First-principles data

Task: estimate the r2SCAN result for an O atom (bonded to 1 In, 1 Ga and 2 Zn; 2.84 Å from the defect) at interstitial H (charge +1; as a hydroxyl; nearest metals Zn at 2.4 Å, Ga at 2.5 Å, Ga at 2.5 Å, In at 2.6 Å and In at 3.0 Å) in low-density a-InGaZnO4 model with ρ = 5.53 g·cm⁻³ (remark: not checked against measurements; a learned potential made the glass; without the cell's charged background, about 0.2 eV higher per unit of positive charge; with the core hole its sign may differ).
Answer: initial-state O 1s core-level shift (CLS) from the mean O binding energy in the defect-free film 0.59 eV and initial-state O 1s core-level shift (CLS) from the same atom's binding energy in the pristine structure 0.05 eV

Q: What does r2SCAN give for an O atom (neighbours Zn at 1.98 Å (which has 3 O), Zn at 2.09 Å (5 O), In at 2.20 Å (6 O), In at 2.23 Å (5 O); 2.45 Å from the defect) at an O vacancy (charge 0; the missing O was bonded to 3 In and 1 Zn; nearest metals In at 1.7 Å, Zn at 1.8 Å, In at 2.2 Å, In at 3.0 Å and In at 3.3 Å) in indium zinc oxide (amorphous, 2 In per 1 Zn) (remark: not checked against measurements; a learned potential made the glass; it may ionize in a larger cell; with the core hole its sign may differ)?
A: The initial-state O 1s core-level shift (CLS) from the mean O binding energy in the defect-free film is 0.13 eV and the initial-state O 1s core-level shift (CLS) from the same atom's binding energy in the pristine structure is 0.32 eV.

Task: estimate the r2SCAN result for an O atom (bonded to 3 In; 3.75 Å from the defect) at interstitial H (charge +1; as a hydroxyl; nearest metals In at 2.6 Å, Zn at 2.6 Å, In at 2.6 Å, In at 2.6 Å and In at 2.7 Å) in amorphous mixed oxide of indium, gallium and zinc in the atomic proportions 5:1:3 (remark: not checked against measurements; a learned potential made the glass; without the cell's charged background, about 0.2 eV higher per unit of positive charge; with the core hole its sign may differ).
Answer: initial-state O 1s core-level shift (CLS) from the mean O binding energy in the defect-free film -0.72 eV and initial-state O 1s core-level shift (CLS) from the same atom's binding energy in the pristine structure 0.17 eV

Task: estimate the r2SCAN result for an O atom (bonded to 3 In and 1 Zn; 3.49 Å from the defect) at an O vacancy (charge +2; the missing O was bonded to 1 In, 2 Ga and 1 Zn; nearest metals In at 2.2 Å, Ga at 2.2 Å, Ga at 2.4 Å, Zn at 3.1 Å and Ga at 3.2 Å) in amorphous mixed oxide of indium, gallium and zinc in the atomic proportions 4:2:3 (remark: not checked against measurements; a learned potential made the glass; the structure isn't a minimum in HSE06; without the cell's charged background, about 0.2 eV higher per unit of positive charge; with the core hole its sign may differ).
Answer: initial-state O 1s core-level shift (CLS) from the mean O binding energy in the defect-free film 0.28 eV and initial-state O 1s core-level shift (CLS) from the same atom's binding energy in the pristine structure -0.01 eV

Task: estimate the r2SCAN result for an O atom (bonded to 1 Ga and 2 Zn; 2.75 Å from the defect) at an O vacancy (charge +2; the missing O was bonded to 1 In and 3 Zn; nearest metals In at 2.1 Å, Zn at 2.3 Å, Zn at 2.5 Å, Zn at 2.8 Å and Ga at 3.4 Å) in amorphous mixed oxide of indium, gallium and zinc in the atomic proportions 1:1:2 (remark: not checked against measurements; a learned potential made the glass; without the cell's charged background, about 0.2 eV higher per unit of positive charge; with the core hole its sign may differ).
Answer: initial-state O 1s core-level shift (CLS) from the mean O binding energy in the defect-free film 0.13 eV and initial-state O 1s core-level shift (CLS) from the same atom's binding energy in the pristine structure 0.48 eV

Task: estimate the r2SCAN result for an O atom (bonded to 1 In and 2 Ga; to 2 In and 2 Ga without the defect; 2.79 Å from the defect) at an O vacancy holding two H (charge 0; as two H on metals; the missing O was bonded to 1 In, 1 Ga and 2 Zn; nearest metals Zn at 2.0 Å, Zn at 2.0 Å, Ga at 2.5 Å, In at 2.8 Å and Zn at 3.1 Å) in amorphous In-Ga-Zn oxide (In:Ga:Zn = 2:1:2) (remark: not checked against measurements; a learned potential made the glass; includes a lasting rearrangement of the glass; with the core hole its sign may differ).
Answer: initial-state O 1s core-level shift (CLS) from the mean O binding energy in the defect-free film -0.02 eV and initial-state O 1s core-level shift (CLS) from the same atom's binding energy in the pristine structure 0.07 eV

Q: What does r2SCAN give for an O atom (bonded to 1 In and 3 Zn; 3.56 Å from the defect) at interstitial H (charge +1; as a hydroxyl; nearest metals Zn at 2.3 Å, Zn at 2.4 Å, Zn at 2.4 Å, Zn at 2.6 Å and Zn at 2.6 Å) in indium zinc oxide (amorphous, 1 In per 3 Zn) (remark: not checked against measurements; a learned potential made the glass; without the cell's charged background, about 0.2 eV higher per unit of positive charge; with the core hole its sign may differ)?
A: The initial-state O 1s core-level shift (CLS) from the mean O binding energy in the defect-free film is 0.12 eV and the initial-state O 1s core-level shift (CLS) from the same atom's binding energy in the pristine structure is 0.04 eV.

Task: estimate the r2SCAN result for an O atom (bonded to 1 In and 2 Ga; 3.68 Å from the defect) at an O vacancy holding one H (charge -1; as H on metal; the missing O was bonded to 1 In, 1 Ga and 2 Zn; nearest metals In at 1.8 Å, Zn at 2.0 Å, Zn at 2.3 Å, Ga at 2.7 Å and Ga at 3.5 Å) in amorphous mixed oxide of indium, gallium and zinc in the atomic proportions 2:1:1 (remark: not checked against measurements; a learned potential made the glass; it may ionize in a larger cell; metals trap two of the electrons, and in HSE06 such forms are almost never as stable as charge +1; without the cell's charged background, about 0.2 eV higher per unit of positive charge; with the core hole its sign may differ).
Answer: initial-state O 1s core-level shift (CLS) from the mean O binding energy in the defect-free film -0.29 eV and initial-state O 1s core-level shift (CLS) from the same atom's binding energy in the pristine structure -0.39 eV